Simulation summary

| Compound | Space group | Theory | Calculated band gap [eV] |
|---|---|---|---|
| NiRu2Co | Cm, no. 8 | LDA (VWN) | 0.00 |